Simulation summary

compound, symmetry, method, result, experiment
Ra2AuInO4, "P4/mmm, No. 123", r2SCAN shifted to the HSE06 gap, ordinary refractive index at 589 nm 2.11; index of refraction for c-polarized light (589 nm) 2.24, -
PbFe2O(BO3)2, "R32, No. 155", r2SCAN+U shifted to the HSE06 gap, ordinary refractive index at 589 nm 1.82; index of refraction for c-polarized light (589 nm) 1.92, -
AgPuBr5, "C2/c, No. 15", r2SCAN+rVV10 shifted to the HSE06 gap, index of refraction at 589 nm for light polarized 7° from the c-axis 2.17; refractive index n along [010] at λ = 589 nm 2.17; index of refraction at 589 nm approximately perpendicular to the bc-plane 2.34, -
FrRbSb3, "Fmmm, No. 69", r2SCAN+rVV10 shifted to the HSE06 gap, RI at 589 nm (along a) 3.46; refractive index n along [010] at λ = 589 nm 2.30; index of refraction for c-polarized light (589 nm) 2.73, -
RbNaZn2Br6, "C2/c, No. 15", r2SCAN+rVV10 shifted to the HSE06 gap, index of refraction for c-polarized light (589 nm) 1.71; refractive index n along [010] at λ = 589 nm 1.72; refractive index n at 589 nm for polarisation normal to (100) 1.75, -
KTlTcBr6, P-31c, r2SCAN+rVV10 shifted to the HSE06 gap, ordinary refractive index at 589 nm 2.37; index of refraction for c-polarized light (589 nm) 2.42, -
Cu2HgSiSe4, "I-42m, No. 121", r2SCAN shifted to the HSE06 gap, ordinary refractive index at 589 nm 3.31; index of refraction for c-polarized light (589 nm) 3.25, -
FrLiI2, "P4/nmm, No. 129", r2SCAN shifted to the HSE06 gap with spin–orbit coupling, ordinary refractive index at 589 nm 1.90; index of refraction for c-polarized light (589 nm) 1.88, -
Fe5Cr(PO4)6, R3, r2SCAN+U shifted to the HSE06 gap, ordinary refractive index at 589 nm 1.92; index of refraction for c-polarized light (589 nm) 2.01, -
Ag2In2TeS3, C2, r2SCAN+rVV10 shifted to the HSE06 gap, index of refraction at 589 nm approximately perpendicular to the bc-plane 2.79; refractive index n along [010] at λ = 589 nm 2.87; index of refraction at 589 nm for light polarized 8° from the c-axis 2.90, -
Rb2ZnCl2F2, "I4/mmm, No. 139", r2SCAN shifted to the HSE06 gap, ordinary refractive index at 589 nm 1.60; index of refraction for c-polarized light (589 nm) 1.66, -
CaSc2Se4, "Cmcm, No. 63", r2SCAN shifted to the HSE06 gap, RI at 589 nm (along a) 3.19; refractive index n along [010] at λ = 589 nm 3.20; index of refraction for c-polarized light (589 nm) 3.05, -
SrLaAuSe3, P21/m, r2SCAN+rVV10 shifted to the HSE06 gap, "RI (λ = 589 nm, ⊥ ab plane) 2.81; refractive index n along [010] at λ = 589 nm 2.85; RI at 589 nm (along a) 3.09", -
RbLi2TaSe4, "Ama2, No. 40", r2SCAN+rVV10 shifted to the HSE06 gap, RI at 589 nm (along a) 2.26; refractive index n along [010] at λ = 589 nm 2.27; index of refraction for c-polarized light (589 nm) 2.30, -
Zr3Sn2Se8, "C2/m, No. 12", r2SCAN+rVV10 shifted to the HSE06 gap, principal refractive index at 589 nm (11° from a) 3.93; refractive index n along [010] at λ = 589 nm 3.86; index of refraction at 589 nm for light polarized 29° from the c-axis 4.12, -
NaCu4(AsO4)3, "C2/c, No. 15", r2SCAN shifted to the HSE06 gap, index of refraction at 589 nm for light polarized 6° from the c-axis 1.77; index of refraction at 589 nm approximately perpendicular to the bc-plane 1.95; refractive index n along [010] at λ = 589 nm 2.00, "NaCu4(AsO4)3 (phase not stated): refractive index 1.92 (at 589 nm, middle principal value)"
SrCa2V2O8, R-3, r2SCAN shifted to the HSE06 gap, ordinary refractive index at 589 nm 2.01; index of refraction for c-polarized light (589 nm) 2.04, -
C6H9Cl3N2O5Sn, "P-1, No. 2", r2SCAN+rVV10 shifted to the HSE06 gap, principal refractive index at 589 nm (42° from a) 1.61; index of refraction at 589 nm along a principal axis tilted 41° from b 1.67; index of refraction at 589 nm for light polarized 28° from the c-axis 1.76, -
Bi2InSe4Cl, C2/m, r2SCAN+rVV10 shifted to the HSE06 gap, principal refractive index at 589 nm (56° from a) 3.83; index of refraction at 589 nm for light polarized 29° from the c-axis 4.03; refractive index n along [010] at λ = 589 nm 4.10, -
RaFeBr4, "I4_122, No. 98", r2SCAN+U+rVV10 shifted to the HSE06 gap, ordinary refractive index at 589 nm 1.76; index of refraction for c-polarized light (589 nm) 1.81, -
Zn2Pt3O8, "C2/m, No. 12", r2SCAN shifted to the HSE06 gap, principal refractive index at 589 nm (5° from a) 2.38; refractive index n along [010] at λ = 589 nm 2.58; refractive index n for 589 nm light polarised almost normal to the a–b plane 2.67, -
La2MgTiO6, "C2/m, No. 12", r2SCAN shifted to the HSE06 gap, refractive index n at 589 nm for polarisation normal to (100) 2.15; refractive index n along [010] at λ = 589 nm 2.16; index of refraction for c-polarized light (589 nm) 2.20, -
Li4Y3VO8, C2, r2SCAN+U shifted to the HSE06 gap, index of refraction at 589 nm for light polarized 21° from the c-axis 1.87; refractive index n along [010] at λ = 589 nm 1.87; principal refractive index at 589 nm (19° from a) 1.89, -
La5YN6, C2/m, r2SCAN shifted to the HSE06 gap, principal refractive index at 589 nm (34° from a) 2.67; refractive index n along [010] at λ = 589 nm 2.72; index of refraction at 589 nm for light polarized 54° from the c-axis 2.73, -
AgCu2TaSe4, "P-42m, No. 111", r2SCAN+rVV10 shifted to the HSE06 gap, ordinary refractive index at 589 nm 2.83; index of refraction for c-polarized light (589 nm) 2.70, -
K2AsBr5, "I4mm, No. 107", r2SCAN+rVV10 shifted to the HSE06 gap, ordinary refractive index at 589 nm 2.19; index of refraction for c-polarized light (589 nm) 1.87, -
Ca(NH2SO3)2·4H2O, "C2/c, No. 15", r2SCAN+rVV10 shifted to the HSE06 gap, "RI (λ = 589 nm, ⊥ ab plane) 1.55; RI at 589 nm (along a) 1.57; refractive index n along [010] at λ = 589 nm 1.57", -
Sn(CH3)2(SCN)2, Pmmn, r2SCAN+rVV10 shifted to the HSE06 gap, RI at 589 nm (along a) 1.72; refractive index n along [010] at λ = 589 nm 1.81; index of refraction for c-polarized light (589 nm) 2.15, -
NaMoO(P2O7), P212121, r2SCAN+U shifted to the HSE06 gap, RI at 589 nm (along a) 1.77; refractive index n along [010] at λ = 589 nm 1.87; index of refraction for c-polarized light (589 nm) 1.78, -
MgGeS3, "C2/m, No. 12", r2SCAN+rVV10 shifted to the HSE06 gap, index of refraction at 589 nm approximately perpendicular to the bc-plane 2.39; refractive index n along [010] at λ = 589 nm 2.39; index of refraction at 589 nm for light polarized 3° from the c-axis 2.41, -
PbNi3(P2O7)2, "P2_1/c, No. 14", r2SCAN+U shifted to the HSE06 gap, refractive index n along [010] at λ = 589 nm 1.79; principal refractive index at 589 nm (36° from a) 1.79; index of refraction at 589 nm for light polarized 14° from the c-axis 1.81, -
NaHoNiWO6, P21, r2SCAN+U shifted to the HSE06 gap, refractive index n for 589 nm light polarised almost normal to the a–b plane 2.14; principal refractive index at 589 nm (6° from a) 2.17; refractive index n along [010] at λ = 589 nm 2.20, -